First-principles data

PBEsol predicts that Co₅CuAl₆ (Cmmm) has an a-axis length of 4.041 Å, a cell length b of 12.13 Å and a c lattice constant of 5.637 Å. PBEsol gives ScIrCoGa (F-43m) a volume per atom of 14 Å3/atom. rMS-RPBEl gives the point defect V_Fe⁰ (site 1 of 4) in Ti₃Fe₈Al (P3m1) (36-atom supercell, referenced to the pure elements) (remark: doubtful: it includes the strain energy of another functional's geometry) a defect formation enthalpy ΔHf of 2.1 eV. PBEsol gives RbKTlFeO₄ (I4̄) (remark: not the ground state) a magnetic moment per atom of 0.6 Bohr magnetons per atom. SG4 gives the point defect Rh_Ir (next to 4 Ir and 8 Nb) in Nb₃Ir₄Zn (P4/mmm) (1 out of 16) an average DOS within approximately ±0.4 eV of the Fermi level of 0.790 states/eV per atom. PBEsol predicts that C substituting for N (site 2 of 6) in Zr4TiNbN6 (P3m1) (1 in 24) (remark: doubtful: the cells may differ in a second way, such as a distortion that only some of them made, so their differences needn't come from the stated change) has an average DOS within approximately ±0.4 eV of the Fermi level of 0.360 states/eV per atom. GFN1-xTB (tight binding) gives the point defect Nb_W⁰ (site 2 of 2) in NbW₂MoSe₈ (Cm) (supercell of 24 atoms) an average DOS within approximately ±0.4 eV of the Fermi level of 0.604 states/eV per atom. MACE-MPA-0 (machine-learned potential) gives Ti2MoAl (P4/mmm) a ΔHf of -0.3 eV/atom. PET-OMAD-S (machine-learned potential) gives the point defect V_As⁰ (site 3 of 6) in Ga₅BAs₆ (Cm) (72-atom supercell, referenced to the pure elements) a defect formation enthalpy ΔHf of 2.6 eV. r2SCAN predicts that the (110) surface of LaIrAl2 (Cmcm) (7.8 Å film) has an average DOS within approximately ±0.2 eV of the Fermi level of 0.686 states/eV per atom. HSE06 gives ilmenite-type ZnSiO3 (R-3) a calculated band-gap energy of 5.9 eV. PET-OMat-S (machine-learned potential) gives the (110) surface of KNa2P (Fm-3m) (12.7 Å film) a specific surface energy of 0.3 J m⁻². PBEsol predicts that the point defect Nb_Ti⁰ in TiNb₅Al₂C₄ (P3̄m1) (48-atom supercell, referenced to the pure elements) has a defect formation enthalpy ΔHf of 0.5 eV. r2SCAN+D3(BJ)-ATM gives the point defect I_Se in WMoS₃Se (P3̄m1) (1 out of 6) a substitution energy of 1.8 eV. PBEsol predicts that the point defect Ca_La in La₄Rh (I4₁/amd) (1 out of 24) has an average DOS within approximately ±0.4 eV of the Fermi level of 1.257 states/eV per atom. PET-MAD-S 1.6 (machine-learned potential) predicts that the point defect V_Pd⁰ (site 2 of 4) in Sr₂Pd₃AsP₂ (Immm) (32-atom supercell, referenced to the pure elements) has a defect formation enthalpy ΔHf of 1.2 eV.